Computed values

1. trigonal Cd2AsCl (P3m1, no. 156): MACE-MPA-0 (machine-learned potential) E_form -0.41 eV per atom